Computed values

When gaseous NbCl4(NCO)⁺ (doublet, cation of: tetrachloro(isocyanato)niobium) is calculated with ωB97X-D3(BJ), the shortest Nb–Cl bond length (central atom to ligand) is 2.215 Å, the center-to-ligand d_max(Nb–Cl) is 2.409 Å, the d(Nb–N) is 1.855 Å, the smallest Cl–Nb–Cl valence angle is 63 deg, the largest Cl–Nb–Cl bond angle is 142 deg and the narrowest Cl–Nb–N angle is 105 deg.

When gaseous NbCl4(hmds) (hmds: bis(trimethylsilyl)amido) is calculated with PBE0-D3(BJ), the shortest centre–ligand Nb–Cl bond length is 2.299 Å, the r_max(Nb–Cl), central atom to ligand is 2.351 Å, the R(Nb-N), central atom-ligand is 1.891 Å, the partial charge on the central Nb from IAO population analysis is 1.35 e and the Bader charge of the central Nb atom is 2.46 e.

When gaseous NbCl5(NH3)⁻ (doublet, anion of: amminepentachloroniobium) is calculated with ωB97X-D3(BJ), the shortest Nb–Cl bond length (central atom to ligand) is 2.319 Å, the center-to-ligand d_max(Nb–Cl) is 2.414 Å, the d(Nb–N) is 2.311 Å, the smallest Cl–Nb–Cl valence angle is 87 deg, the largest Cl–Nb–Cl bond angle is 163 deg and the narrowest Cl–Nb–N angle is 78 deg.

We ran ωB97X-D3(BJ) on gaseous NbCl5(AsH3)⁺ (doublet, in loosely held pieces, cation of: (arsine)pentachloroniobium) (remark: DFT may falsely share the charge between the ion's pieces) and found that its closest Nb-Cl distance is 2.214 Å and its d(Nb–As) is 4.265 Å.

When gaseous NbCl5(C2H4) is calculated with PBE0-D3(BJ), the shortest centre–ligand Nb–Cl bond length is 2.241 Å, the r_max(Nb–Cl), central atom to ligand is 2.320 Å, the R(Nb-C), central atom-ligand is 2.977 Å, the partial charge on the central Nb from IAO population analysis is 1.29 e and the Bader charge of the central Nb atom is 2.44 e.

We ran ωB97X-D3(BJ) on gaseous NbCl5(PH3)⁻ (doublet, anion of: pentachloro(phosphine)niobium) and found that its shortest Nb–Cl bond length (central atom to ligand) is 2.352 Å, its center-to-ligand d_max(Nb–Cl) is 2.414 Å, its d(Nb–P) is 2.608 Å, its smallest Cl–Nb–Cl valence angle is 89 deg, its largest Cl–Nb–Cl bond angle is 174 deg and its narrowest Cl–Nb–P angle is 74 deg.

We ran ωB97X-D3(BJ) on gaseous NbCl4(SMe)⁺ (doublet, cation of: tetrachloro(methanethiolato)niobium) and found that its shortest Nb–Cl bond length (central atom to ligand) is 2.213 Å, its center-to-ligand d_max(Nb–Cl) is 2.224 Å, its d(Nb–S) is 2.667 Å, its smallest Cl–Nb–Cl valence angle is 98 deg, its largest Cl–Nb–Cl bond angle is 119 deg and its narrowest Cl–Nb–S angle is 81 deg.

When gaseous NbCl5(CO) is calculated with PBE0-D3(BJ), the shortest centre–ligand Nb–Cl bond length is 2.250 Å, the r_max(Nb–Cl), central atom to ligand is 2.320 Å, the R(Nb-C), central atom-ligand is 2.376 Å, the partial charge on the central Nb from IAO population analysis is 1.23 e and the Bader charge of the central Nb atom is 2.47 e.